{"formula": "tetragonal SrTiO3", "sg": "I4/mcm", "case": "Hg on Ti's site, net spin 0 μB at charge 0 and 1 μB at charge -1, in a metastable form at charge 0", "xc": "HSE", "remark": "one charge is never the lowest (negative U); depends on the cell's size; may include a distortion of the host itself; such values missed their lab check", "0 K emission peak width (FWHM) for capture of a CBM electron by the 0 charge state [eV]": 0.61}
{"formula": "ZrSiO₄ (zirconium(IV) silicate)", "sg": "I4₁/amd", "case": "P_Si center, total magnetic moment 1 μB for q = -2 and 0 μB for q = -3, metastable configuration at q = -3", "xc": "HISS", "remark": "one charge is never the lowest (negative U); a lower electronic state was found; such values missed their lab check", "0 K emission peak width (FWHM) for capture of a VBM hole by the -3 charge state [eV]": 0.58}